{"formula": "monoclinic Ti3CoBi", "sg": "P21/m", "xc": "r²SCAN", "volume [Å³ per atom]": 18.2}
{"formula": "rhombohedral Sb4S3", "sg": "R-3m", "case": "(0001) plane strained biaxially by -1.5%", "xc": "r²SCAN+D3(BJ)", "lattice constant a [Å]": 3.956, "lattice constant c [Å]": 80.99, "density [g/cm³]": 5.295, "mean distance to the nearest neighbour [Å]": 2.745, "shortest distance from S to its first shell of neighbours [Å]": 2.664, "longest distance from S to its first shell of neighbours [Å]": 2.898}